Simulation summary

amorphous Ga2O3, Ga atom (bonded to 4 O; 2.73 Å from the defect) at interstitial H (charge -1; as a hydroxyl; nearest metals Ga at 2.4 Å, Ga at 2.5 Å, Ga at 2.7 Å, Ga at 2.7 Å and Ga at 2.8 Å) by r²SCAN (remark: not checked against measurements; a learned potential made the glass; metals trap two of the electrons; without the cell's charged background, about 0.2 eV higher per unit of positive charge; with the core hole its sign may differ) -> initial-state Ga 1s binding-energy shift (relative to its element's mean in the defect-free film) 0.16 eV, initial-state Ga 1s binding-energy shift (relative to the same atom without the defect) 0.27 eV